Simulation summary

## trigonal Na₂AuClBr₂ (P3m1)
PBE results
calculated minimum direct energy gap: 1.247 eV

## monoclinic SnGeSSe (Pm), biaxial ε∥ = +2%, (001) plane
HSE06@PBE results
calculated minimum direct energy gap: 1.394 eV

## monoclinic TiSn₃S₄Se₄ (C2/m), under uniaxial strain of -1.2% in the [001] direction
r2SCAN results
calculated minimum direct energy gap: 0.471 eV

## orthorhombic TiSi₂O₆ (C222), biaxial ε∥ = +2%, (001) plane
PW91 results
calculated minimum direct energy gap: 4.167 eV

## orthorhombic Sc₃Al₂GaN₆ (Pmm2), same cell size and shape as Sc₃Al₂InN₆
vdW-DF2 results
calculated minimum direct energy gap: 1.008 eV

## rhombohedral Co₃InSnS₂ (R3̄m), biaxial ε∥ = +3%, (112̄0) plane
GW (G₀W₀@PBE) results
calculated minimum direct energy gap: 0.560 eV

## trigonal GaAlN₂ (P3m1)
HSE06 results
calculated minimum direct energy gap: 4.128 eV

## WSeTe, ultrathin sheet
PBE0@PBE results
calculated minimum direct energy gap: 2.757 eV

## Y₂OSe₂, ultrathin sheet
HSE06 results
calculated minimum direct energy gap: 0.940 eV

## cubic AlAs, at 2 gigapascals
GW (G₀W₀@PBE) results
calculated minimum direct energy gap: 2.931 eV
observed: AlAs (F-43m) at ambient pressure: smallest direct gap 2.9 eV (300 K)

## tetragonal Sn₅MgO₆ (P4mm), at 4 gigapascals
r2SCAN+D3(BJ) results
remark: doubtful: the gap is so narrow that the bands may be crossed or inverted
calculated minimum direct energy gap: 1.628 eV

## monoclinic Mg₃GeO₄ (Cm)
vdW-DF2 results
calculated minimum direct energy gap: 2.576 eV